When Ti4GaC2 [Cmcm, no. 63] is calculated with r²SCAN, the shear elastic modulus is 121 GPa and the modulus of elasticity is 295 GPa.